Computed values

| crystal | symmetry | method | remark | alloy formation energy referenced to the Fm3̄m phases of strontium and silver [meV/atom] |
|---|---|---|---|---|
| SrAg intermetallic | P4/mmm | PBEsol | doubtful: the cell and its end members may not have kept one structure | -222.8 |